DFT results

Within r2SCAN+rVV10, interstitial Mo in Bi3SbTe6 (R-3m) (an ordered alloy) (remark: this charge state isn't settled) is found to have a Bader charge of the Mo atom (defect charge +2) of 0.79 e, a Bader charge of the Mo atom (defect charge +1) of 0.73 e and a Bader charge of the Mo atom (defect charge 0) of 0.56 e.